Calculated properties

Hf4FeGa (P4/mcc), Al substituting for Ga, 1 in 4; r²SCAN+rVV10 (remark: doubtful: it includes the strain energy of another functional's geometry); energy of substitution 0.48 eV
monoclinic B₄Nb₃ (C2/m), substitutional titanium impurity at the niobium site (Ti_Nb) (7-fold site), substitution level 1/15; GGA-PBEsol; energy of substitution -0.55 eV
Sc4Cu2GaAl (R-3m), Zn substituting for Al, 1 in 4; GGA-PBEsol; energy of substitution 0.18 eV
HP-clinoenstatite magnesium metasilicate, substitutional hydrogen impurity at the oxygen site (H_O) (4-fold site), substitution level 1/24; r²SCAN+D3(BJ) (remark: doubtful: it includes the strain energy of another functional's geometry); energy of substitution 7.76 eV
monoclinic Si (elemental silicon) (P2₁/m), substitutional carbon dopant (C_Si) (site 6 of 9), substitution level 1/36; MACE-MPA-0 (machine-learned potential); energy of substitution 1.61 eV
trigonal HgSe₃Zn₂ (P3m1), substitutional iron impurity at the zinc site (Fe_Zn) (site 4 of 4), substitution level 1/12; r²SCAN+rVV10 (remark: doubtful: the run may have ended in a false, metastable or unconverged electronic or spin state); energy of substitution 1.33 eV
body-centered cubic elemental sodium, substitutional cadmium dopant (Cd_Na), substitution level 1/32; PET-OMat-S (machine-learned potential); energy of substitution -0.16 eV
hexagonal Cu₅Mg (P6/mmm), substitutional zinc impurity at the magnesium site (Zn_Mg), substitution level 1/6; AM05 (remark: doubtful: it includes the strain energy of another functional's geometry); energy of substitution 0.93 eV
hexagonal TiTe₂ (titanium(IV) telluride) (P6₃mc), substitutional arsenic impurity at the tellurium site (As_Te) (site 1 of 2), substitution level 1/16; LDA; energy of substitution 0.80 eV
D022 Pd₃V (I4/mmm), substitutional niobium impurity at the vanadium site (Nb_V), substitution level 1/8; r²SCAN; energy of substitution -0.82 eV
tetragonal SbTa₂Ti (P4₂/mmc), substitutional molybdenum impurity at the titanium site (Mo_Ti), substitution level 1/8; MS-PBEl (remark: doubtful: it includes the strain energy of another functional's geometry); energy of substitution 0.08 eV
monoclinic Au₄Ti (C2/m), substitutional lead impurity at the gold site (Pb_Au), substitution level 1/24; GGA-PBEsol; energy of substitution 2.00 eV